First-principles data

Crystal & Space group & System & Method & Remark & Result \\
\hline
Co₃CsO₆ & Cmcm, #63 & - & r²SCAN & - & magnetization M 0.0 μ_B/atom \\
LiNi3O4 & Pm-3m & ion: Cu, by: interstitial, directions: 1 & r²SCAN+U (on a learned potential's structures, which DFT didn't relax again where its forces were small, with any size correction from that potential's own relaxations) & here with no correction for the supercell's size & migration energy E_m of Cu_i along the easiest route 2.126 eV \\
Ge2P2Se5 & P-3m1 & (01-12) surface & r²SCAN+rVV10 & perhaps lowered by a distortion & surface formation energy 0.2 J m-2 \\
NO₃₂Sn₃Ti₁₂ & C2, #5 & - & r²SCANh & - & formation energy from the elements -2.8 eV per atom \\
Ga₂MgN₄Sn & I-42m, #121 & - & a search for surface states (r²SCAN+rVV10) & may differ on a face or cut of like energy & calculated in-gap extent of unoccupied surface states below the bulk CBM 0.16 eV; calculated extension of filled surface states into the gap from the valence band edge 0.27 eV; calculated part of the energy gap E_g taken up by surface states 0.43 eV \\
Al2CTe & I-42d & interstitial Be & the study of a defect (r²SCAN, against HSE06's band edges) & - & formation energy of the defect with the Fermi level at mid-gap, under growth conditions that favour it 0.77 eV; midgap interstitial formation energy E_form relative to the elemental phase 0.58 eV \\
(131)-oriented GaMn₅ surface & Cmmm, #65 & - & r²SCAN & - & r²SCAN adsorption energy E_ads of molecularly adsorbed H₂O -0.48 eV \\
(0001)-oriented Co₈VY₃ surface & R3m, #160 & - & r²SCAN & - & surface formation energy 1.6 J m-2 \\